Crystal & System & Functional & Remark & Result \\
\hline
Cu(111) (clean surface) & reaction HfCl4 → HfCl3* + Cl* at a full inhibitor layer of pinacolborane (bound by HBpin → BC6H12O2* + ½ H2; 2.7 per nm²), less one molecule per cell,, 1.48 nm² cell, gas at 10 Pa & transition-state theory on rev-vdW-DF2//r²SCAN+rVV10 & not checked against measurements; an unconfirmed saddle; the inhibitors move aside, over an unknown barrier; the product can fall back, so it assumes a further step that takes 1 s; with estimated vibrations & common logarithm of the net per-site reaction rate in s⁻¹ at 150 °C, competition from other reactions ignored 3.2; common logarithm of the net per-site reaction rate in s⁻¹ at 250 °C, competition from other reactions ignored 0.4; common logarithm of the net per-site reaction rate in s⁻¹ at 350 °C, competition from other reactions ignored -1.6 \\
(110) face of molybdenum with a half monolayer of atomic oxygen adsorbed in threefold hollow positions (2×1 periodicity) & reaction Ru(tmm)(CO)3 → Ru(tmm)(CO)2* + CO* (Ru(tmm)(CO)3 = tricarbonyl(trimethylenemethane)ruthenium) at a full inhibitor layer of butanethiol (bound by BuSH → C4H9S* + ½ H2; 5.0 per nm²), 1.82 nm² cell, gas at 10 Pa & transition-state theory on optB88-vdW//r²SCAN+rVV10 & not checked against measurements; a higher saddle may lie on the way; with estimated vibrations & common logarithm of the net per-site reaction rate in s⁻¹ at 150 °C, competition from other reactions ignored -31.2; common logarithm of the net per-site reaction rate in s⁻¹ at 250 °C, competition from other reactions ignored -25.5; common logarithm of the net per-site reaction rate in s⁻¹ at 350 °C, competition from other reactions ignored -22.8 \\
amorphous HfO2 film surface with an areal OH density of 6.7/nm² & reaction [C4H9S]* + ZnEt2 → Et* + [C4H9S]ZnEt (ZnEt2 = diethylzinc) at a full inhibitor layer of butanethiol (bound by BuSH + OH* → C4H9S* + H2O; 3.3 per nm²), less one molecule per cell,, 1.19 nm² cell, gas at 10 Pa & transition-state theory on HSE06-D3(BJ)//r²SCAN+rVV10 & not checked against measurements; one patch of a glass that a learned potential made; the product can fall back, so it assumes a further step that takes 1 s; with estimated vibrations & common logarithm of the net per-site reaction rate in s⁻¹ at 150 °C, competition from other reactions ignored -15.1; common logarithm of the net per-site reaction rate in s⁻¹ at 250 °C, competition from other reactions ignored -14.4; common logarithm of the net per-site reaction rate in s⁻¹ at 350 °C, competition from other reactions ignored -11.5 \\
amorphous Al2O3 with 7.2 OH per nm² & reaction O-[C4H11Si]* + MoO2Cl2 → O-MoOCl2(O[C4H11Si])* at a full inhibitor layer of butylsilane (bound by SiH3(nBu) + H* → SiC4H11* + H2; 2.7 per nm²), less one molecule per cell,, 1.11 nm² cell, gas at 10 Pa & transition-state theory on rev-vdW-DF2//r²SCAN+rVV10 & not checked against measurements; an unconfirmed saddle; one patch of a glass that a learned potential made; the product can fall back, so it assumes a further step that takes 1 s; the slab has a lower form; the top may be a constrained point on the way into the layer; with estimated vibrations & common logarithm of the net per-site reaction rate in s⁻¹ at 250 °C, competition from other reactions ignored -6.0; common logarithm of the net per-site reaction rate in s⁻¹ at 400 °C, competition from other reactions ignored -7.9; common logarithm of the net per-site reaction rate in s⁻¹ at 550 °C, competition from other reactions ignored -9.1 \\
amorphous SiO2 film surface with an areal OH density of 4.1/nm² & reaction O-H* + Ru(EtCp)(NC4H4) → O-Ru(NC4H4)* + EtCpH (Ru(EtCp)(NC4H4) = (ethylcyclopentadienyl)(pyrrolyl)ruthenium), 1.45 nm² cell, gas at 10 Pa & transition-state theory on HSE06-D3(BJ)//r²SCAN+rVV10 & r2SCAN+rVV10 missed its lab check on sticking probabilities; a lower path may exist; an upper limit; one patch of a glass that a learned potential made; the adsorbed and transition states count from slightly different forms of the surface; the reference surface relaxed to a lower form; the slab has a lower form & common logarithm of the net per-site reaction rate in s⁻¹ at 150 °C, competition from other reactions ignored -19.9; common logarithm of the net per-site reaction rate in s⁻¹ at 250 °C, competition from other reactions ignored -12.6; common logarithm of the net per-site reaction rate in s⁻¹ at 350 °C, competition from other reactions ignored -9.6; common logarithm of the net per-site reaction rate in s⁻¹ at 450 °C, competition from other reactions ignored -7.7 \\
TiN(111), with a full layer of O in the places of the next N, and H on one O in three, carrying the product of O-H* + Ru(EtCp)(NC4H4) → O-Ru(EtCp)* + pyrrole & reaction Ru(EtCp)* + H2 → RuH(EtCp)* + H* (with that H on an atom that held the fragment), 0.93 nm² cell, gas at 10 Pa & transition-state theory on rev-vdW-DF2//r²SCAN+rVV10 & not checked against measurements; the precursor's own reaction is doubtful; the product can fall back, so it assumes a further step that takes 1 s & common logarithm of the net per-site reaction rate in s⁻¹ at 150 °C, competition from other reactions ignored -16.2; common logarithm of the net per-site reaction rate in s⁻¹ at 250 °C, competition from other reactions ignored -15.2; common logarithm of the net per-site reaction rate in s⁻¹ at 350 °C, competition from other reactions ignored -14.5; common logarithm of the net per-site reaction rate in s⁻¹ at 450 °C, competition from other reactions ignored -14.0 \\
amorphous Si3N4 with 4.3 NH2 and 4.3 NH per 100 Å² of surface & reaction N-[C6H12BO2]* + Hf(NMe2)4 → N-Hf(NMe2)3* + [C6H12BO2]NMe2 (Hf(NMe2)4 = tetrakis(dimethylamido)hafnium) at a full inhibitor layer of pinacolborane (bound by HBpin + H* → BC6H12O2* + H2; 1.7 per nm²), less one molecule per cell,, 1.16 nm² cell, gas at 10 Pa & transition-state theory on ωB97M-V//r²SCAN+rVV10 & not checked against measurements; crowded by its periodic images; its edge-sharing tetrahedra may be unusually reactive; one patch of a glass that a learned potential made; the slab has a lower form; with estimated vibrations & common logarithm of the net per-site reaction rate in s⁻¹ at 150 °C, competition from other reactions ignored -18.5; common logarithm of the net per-site reaction rate in s⁻¹ at 250 °C, competition from other reactions ignored -16.5; common logarithm of the net per-site reaction rate in s⁻¹ at 350 °C, competition from other reactions ignored -15.1 \\
bare W(110) & reaction [C6H6N]* + HfCp2Cl2 → Cl* + [C6H6N]Hf(C5H5)2Cl* (HfCp2Cl2 = dichlorobis(cyclopentadienyl)hafnium) at a full inhibitor layer of aniline (bound by aniline → C6H6N* + ½ H2; 2.7 per nm²), 1.48 nm² cell, gas at 10 Pa & transition-state theory on r²SCAN+rVV10 & not checked against measurements; an unconfirmed saddle; the product can fall back, so it assumes a further step that takes 1 s; with estimated vibrations & common logarithm of the net per-site reaction rate in s⁻¹ at 150 °C, competition from other reactions ignored -6.4; common logarithm of the net per-site reaction rate in s⁻¹ at 250 °C, competition from other reactions ignored -5.8; common logarithm of the net per-site reaction rate in s⁻¹ at 350 °C, competition from other reactions ignored -7.0 \\
Ru(0001) surface covered by a quarter monolayer of oxygen on hcp sites in a (2×2) pattern & reaction [C4H9S]* + Ru(EtCp)2 → EtCp* + [C4H9S]Ru(EtCp) (Ru(EtCp)2 = bis(ethylcyclopentadienyl)ruthenium) at a full inhibitor layer of butanethiol (bound by BuSH → C4H9S* + ½ H2; 5.7 per nm²), 1.76 nm² cell, gas at 10 Pa & transition-state theory on optB88-vdW//r²SCAN+rVV10 & not checked against measurements; a surface atom is drawn up, over an unknown barrier; from a constrained structure, not a true saddle; the final products' energy is unknown; with estimated vibrations & common logarithm of the net per-site reaction rate in s⁻¹ at 150 °C, competition from other reactions ignored -82.2; common logarithm of the net per-site reaction rate in s⁻¹ at 250 °C, competition from other reactions ignored -66.6; common logarithm of the net per-site reaction rate in s⁻¹ at 350 °C, competition from other reactions ignored -55.9 \\
clean (001) surface of C54-type TiSi2 & reaction Hf(NMe2)4 → C8H23HfN4* + H* (by C-H scission; Hf(NMe2)4 = tetrakis(dimethylamido)hafnium) at a full inhibitor layer of pyridine (bound by pyridine → C5H4N* + H*; 3.8 per nm²), 1.57 nm² cell, gas at 10 Pa & transition-state theory on rev-vdW-DF2//r²SCAN+rVV10 & not checked against measurements; assumes that the H is carried off; the slab has a lower form; with estimated vibrations & common logarithm of the net per-site reaction rate in s⁻¹ at 150 °C, competition from other reactions ignored -27.2; common logarithm of the net per-site reaction rate in s⁻¹ at 250 °C, competition from other reactions ignored -23.4; common logarithm of the net per-site reaction rate in s⁻¹ at 350 °C, competition from other reactions ignored -20.8 \\
amorphous WO3 with 4.1 OH per nm² (a model of tungsten's native oxide), carrying the product of O-H* + MoO2Br2 → O-MoO2Br* + HBr & reaction MoO2Br* + H2 → MoHO2* + HBr, 1.46 nm² cell, gas at 10 Pa & transition-state theory on optB88-vdW//r²SCAN+rVV10 & not checked against measurements; one patch of a glass that a learned potential made & common logarithm of the net per-site reaction rate in s⁻¹ at 150 °C, competition from other reactions ignored -10.1; common logarithm of the net per-site reaction rate in s⁻¹ at 250 °C, competition from other reactions ignored -7.4; common logarithm of the net per-site reaction rate in s⁻¹ at 350 °C, competition from other reactions ignored -5.8; common logarithm of the net per-site reaction rate in s⁻¹ at 450 °C, competition from other reactions ignored -4.6 \\
amorphous MoO3 with 4.1 OH per nm² (a model of molybdenum's native oxide) & reaction O-H* + MoCl5 → O-MoCl4* + HCl at a full inhibitor layer of (dimethylamino)trimethylsilane (bound by SiMe3(NMe2) + H* → SiC3H9* + C2H7N; 2.7 per nm²), less one molecule per cell,, 1.46 nm² cell, gas at 10 Pa & transition-state theory on optB88-vdW//r²SCAN+rVV10 & not checked against measurements; from a constrained structure, not a true saddle; one patch of a glass that a learned potential made; the products lie above the transition state; with estimated vibrations & common logarithm of the net per-site reaction rate in s⁻¹ at 250 °C, competition from other reactions ignored 4.1; common logarithm of the net per-site reaction rate in s⁻¹ at 400 °C, competition from other reactions ignored 3.7; common logarithm of the net per-site reaction rate in s⁻¹ at 550 °C, competition from other reactions ignored 3.2 \\
rutile SnO2(110) with 4.7 nm⁻² terminal OH and 4.7 nm⁻² bridging OH & reaction O-[C3H9Si]* + Hf(NMe2)4 → O-Hf(NMe2)3* + [C3H9Si]NMe2 (Hf(NMe2)4 = tetrakis(dimethylamido)hafnium) at a full inhibitor layer of (dimethylamino)trimethylsilane (bound by SiMe3(NMe2) + H* → SiC3H9* + C2H7N; 2.3 per nm²), 1.29 nm² cell, gas at 10 Pa & transition-state theory on r²SCAN+rVV10 & not checked against measurements; a higher saddle may lie on the way; an electron may have moved between the precursor and the surface; an unconfirmed saddle; may be too low, as electrons probably enter the slab's coarsely sampled conduction band; other bonds change too; sensitive to the slab's thickness; the true top may be higher; with estimated vibrations & common logarithm of the net per-site reaction rate in s⁻¹ at 150 °C, competition from other reactions ignored -20.3; common logarithm of the net per-site reaction rate in s⁻¹ at 250 °C, competition from other reactions ignored -17.5; common logarithm of the net per-site reaction rate in s⁻¹ at 350 °C, competition from other reactions ignored -15.5 \\
a-Ta2O5:OH (4.7 per nm²) with O-Ru(dmpd)* from the O-H* + Ru(dmpd)2 → O-Ru(dmpd)* + Hdmpd step & reaction Ru(dmpd)* + H2 → RuH(dmpd)* + H* (with that H on an atom that held the fragment), 1.27 nm² cell, gas at 10 Pa & transition-state theory on HSE06-D3(BJ)//r²SCAN+rVV10 & not checked against measurements; a lower path may exist; an unconfirmed saddle; one patch of a glass that a learned potential made; the adsorbed and transition states count from slightly different forms of the surface; the precursor's own reaction is doubtful; the product can fall back, so it assumes a further step that takes 1 s; the slab has a lower form; with estimated vibrations & common logarithm of the net per-site reaction rate in s⁻¹ at 150 °C, competition from other reactions ignored -18.9; common logarithm of the net per-site reaction rate in s⁻¹ at 250 °C, competition from other reactions ignored -17.2; common logarithm of the net per-site reaction rate in s⁻¹ at 350 °C, competition from other reactions ignored -16.1; common logarithm of the net per-site reaction rate in s⁻¹ at 450 °C, competition from other reactions ignored -15.2 \\
OH-terminated wz-CoO(0001), 5.7 bridge-bonded OH per nm², a model for cobalt's native oxide & reaction Ru(EtCp)2 → C14H17Ru* + H* (by C-H scission, and then H2O leaves to the gas; Ru(EtCp)2 = bis(ethylcyclopentadienyl)ruthenium) at a full inhibitor layer of (dimethylamino)trimethylsilane (bound by SiMe3(NMe2) + H* → SiC3H9* + C2H7N; 2.8 per nm²), 1.40 nm² cell, gas at 10 Pa & transition-state theory on HSE06-D3(BJ)//r²SCAN+rVV10 & not checked against measurements; from a constrained structure, not a true saddle; the highest top is that of the by-product's leaving; the true top may be higher; with estimated vibrations & common logarithm of the net per-site reaction rate in s⁻¹ at 150 °C, competition from other reactions ignored -29.7; common logarithm of the net per-site reaction rate in s⁻¹ at 250 °C, competition from other reactions ignored -24.3; common logarithm of the net per-site reaction rate in s⁻¹ at 350 °C, competition from other reactions ignored -20.6 \\
Ge(100)-2×1:H, with a single H on every dimer atom & reaction HfCl4 → HfCl3* + Cl*, 1.28 nm² cell, gas at 10 Pa & transition-state theory on rev-vdW-DF2//r²SCAN+rVV10 & this method missed its lab check on sticking probabilities; the product can fall back, so it assumes a further step that takes 1 s; with estimated vibrations & common logarithm of the net per-site reaction rate in s⁻¹ at 150 °C, competition from other reactions ignored -21.8; common logarithm of the net per-site reaction rate in s⁻¹ at 250 °C, competition from other reactions ignored -20.2; common logarithm of the net per-site reaction rate in s⁻¹ at 350 °C, competition from other reactions ignored -19.1; common logarithm of the net per-site reaction rate in s⁻¹ at 450 °C, competition from other reactions ignored -18.3 \\